{"compound": "ordered In0.5Ga0.5As0.5Sb0.5", "space_group": "P3m1", "system": "under +4.5% shear between [0001] and [1-100]", "method": "HSEsol", "computed Eg [eV]": 0.29}